First-principles data

Task: estimate the r²SCAN result for Sr2PdPt [R3m] (remark: without LO-TO splitting).
Answer: top zone-centre optical mode 192 cm⁻¹

Task: estimate the revPBE0 result for Zn2SnGeP4 [I-4].
Answer: calculated E_g (direct) 2.708 eV

Q: What does PBEsol give for Ti3NbN4 [Pmm2]?
A: The formation energy from the elements is -1.51 eV per atom.

Q: What does PBEsol give for YBiO4 [P2/c]?
A: The electron effective mass is 0.34 mₑ.